First-principles data

Task: estimate the DFT-PBEsol result for Cu3In(100) [I4/mmm] (3.8 Å slab).
Answer: WF 4.32 eV

Task: estimate the DFT-HSE06 result for Zr substituting for Ta in Ba2BiTaO6 [R-3] (1 in 4) (remark: doubtful: it includes the strain energy of another functional's geometry).
Answer: substitution energy E_sub 0.89 eV

Q: What does DFT-r2SCAN give for Zr2AuC(001) [Cmcm] (9.3 Å slab)?
A: The average distance from each atom to its closest neighbor is 2.405 Å, the extent of the slab's atomic coordinates along the surface normal is 7.066 Å and the minimum atomic pair distance r_min is 2.250 Å.

Q: What does DFT-PBEsol give for InAl3As3Sb(11-20) [R3m] (8.4 Å slab)?
A: The surface energy γ is 0.61 J/m^2.

Q: What does BEEF-vdW give for Mn7As2P2 [Amm2]?
A: The net spin moment is 1.53 μB per atom.

Q: What does DFT-HSE06 give for ZrGa2Al [I-4m2]?
A: The calculated band gap is 0.00 eV.

Task: estimate the MACE-MPA-0 (machine-learned potential) result for As substituting for Ta in TaPd [P4/nmm] (1 in 16).
Answer: substitution energy E_sub 0.80 eV

Q: What does DFT-PBEsol give for ordered InAs0.2Sb0.8 [Imm2]?
A: The heat of formation is -0.09 eV per atom.

Q: What does r2SCAN+D3(BJ) give for a nitrogen substitutional on sulfur (next to 3 Mo) in TiMo3S2Se6 [Cm] (1 out of 4)?
A: The substitution energy E_sub is 1.95 eV.

Task: estimate the DFT-r2SCAN result for a phosphorus substitutional on sulfur (site 3 of 3) in Y3NiAlS7 [P6_3] (1 out of 14) (remark: doubtful: two programs disagree under PBEsol).
Answer: net spin magnetization integrated over the cell 2.999 μB

Q: What does r2SCAN+SOC give for an arsenic substitutional on antimony (next to 3 Al and 1 Ga) in ordered Ga0.625Al0.375Sb [Cmm2] (1 out of 16) (remark: doubtful: it includes the strain energy of another functional's geometry)?
A: The substitution energy E_sub is -0.47 eV.

Task: estimate the DFT-r2SCAN result for a lead substitutional on indium in Ti3InN [C2/m] (1 out of 6).
Answer: unit-cell parameter a 9.907 Å, cell parameter along the b axis 4.123 Å, unit-cell parameter c 8.194 Å, mean dopant–neighbour distance over the 14 closest atoms 3.097 Å and volumetric strain based on volume per atom 0.608 %

Task: estimate the DFT-PBEsol result for Ag7Cu3 [P4mm].
Answer: C33 146.9 GPa, C44 68.66 GPa, Poisson's ratio from the Hill-averaged bulk and shear moduli 0.362, longitudinal sound velocity vl (polycrystalline) 4.185 km s⁻¹, aggregate shear-wave velocity VS 1.948 km s⁻¹ and elastic Debye temperature θD 264.4 K

Task: estimate the DFT-r2SCAN result for SrAuAs [P-6m2].
Answer: volume per atom 24.8 A^3/atom

Task: estimate the DFT-HSE06 result for a neutral native iodine interstitial in KNa2AcI6 [R3] (30-atom simulation cell).
Answer: calculated maximum gap around the Fermi energy 3.869 eV, calculated electronic gap between occupied and empty levels 0.461 eV, net spin magnetization integrated over the cell 1 μB and largest on-site spin moment 0.420 μB

Task: estimate the TM result for a neutral selenium vacancy (3-fold site) in Sb3Se4 [R-3m] (49-atom simulation cell).
Answer: D(E) averaged from about 0.4 eV below to about 0.4 eV above EF 0.355 states/eV per atom

Q: What does PET-MAD-S 1.6 (machine-learned potential) give for a neutral arsenic antisite on the phosphorus site in Y4AsP2 [P2_1/m] (28-atom supercell, referenced to the pure elements)?
A: The formation energy E_f is 0.20 eV.

Task: estimate the TM result for HgHfTiAg [Cmm2].
Answer: volume per atom 18.9 A^3/atom

Q: What does PET-OMAD-S (machine-learned potential) give for Ir6Rh6Ti3Al [Fmm2]?
A: The G_VRH is 145.8 GPa, the Hill-averaged Young's modulus is 370.1 GPa, the largest normal-mode wavenumber at the simulation cell's Brillouin-zone center is 289.5 cm^-1, the energy relative to the composition-weighted average of Ir3Rh3Al2 and Ir3Rh3Ti2 in their Pmmm forms is -6.347 meV per atom, the Poisson's ratio from the Hill-averaged bulk and shear moduli is 0.269 and the longitudinal sound velocity vl (polycrystalline) is 5.627 km s⁻¹.

Task: estimate the DFT-PBEsol result for the (10-10) surface of Cu5Si [P-62m] (7.6 Å film) (remark: doubtful).
Answer: D(E) averaged from about 0.2 eV below to about 0.2 eV above EF 0.385 states/eV per atom

Q: What does DFT-r2SCAN give for a tungsten substitutional on vanadium in D022 VPd3 [I4/mmm] (1 out of 8)?
A: The D(E) averaged from about 0.4 eV below to about 0.4 eV above EF is 0.818 states/eV per atom, the spin polarization near the Fermi level is 37.02 % and the largest on-site spin moment is 1.617 μB.

Task: estimate the SevenNet-l3i5 (machine-learned potential) result for MnIr5 [Cmmm].
Answer: frequency of the lowest Γ-point optical mode (negative values denote imaginary frequencies) 90.25 cm^-1

Q: What does r2SCAN+rVV10 give for RbK2OsO4 [I-4m2]?
A: The net spin moment is 0.12 μB per atom.

Task: estimate the MACE-MPA-0 (machine-learned potential) result for an oxygen substitutional on nitrogen (site 2 of 3) in α-P3N5 [C2/c] (1 out of 20).
Answer: substitution energy E_sub -1.91 eV